Computed values

Tl3Br2I (P-6m2) by DFT (PBEsol) -> hole effective mass (harmonic mean over directions) 0.295 mₑ, shear modulus (VRH average) 5.72 GPa, Hill Young's modulus EH 15.66 GPa, elastic stiffness constant C11 21.28 GPa, elastic stiffness constant C12 16.41 GPa